{"compound": "bond-breaking step CH₃CH₂OH* → CH₃CH₂O* + H* on chlorine-precovered ruthenium (0001), 5.9 Cl nm⁻²", "system": "1.02 nm² cell", "method": "harmonic transition-state theory on optB88-vdW//rev-vdW-DF2", "remark": "the same calculation in rev-vdW-DF2 missed its lab check on clean surfaces' barriers; any barrier to entering the layer is left out", "log₁₀ of the reaction probability per gas-surface collision at 300 °C, without blocking by the layer": -1.7}
{"compound": "H elimination from adsorbed Ir(hfac)(CO)₂, Ir(hfac)(CO)₂* → Ir(CF₃C(O)CC(CF₃)O)(CO)₂* + H*, on Ir(111) at a NH precoverage of 5.6 nm⁻²", "system": "1.61 nm² cell, hfac: hexafluoroacetylacetonate", "method": "harmonic transition-state theory on optB88-vdW//rev-vdW-DF2", "remark": "the same calculation in rev-vdW-DF2 missed its lab check on clean surfaces' barriers; the layer has a lower arrangement that the search missed; the barrier may be too high, as the path starts above the reactants' lowest state; counts from the reactant's rearranged layer; the top may be too high, as its layer is in a higher form than the reactant's; the search may have missed a lower arrangement of the layer; may be too fast, as any rise to the separated fragments isn't counted", "log₁₀ of the reaction probability per gas-surface collision at 300 °C, without blocking by the layer": 0.0}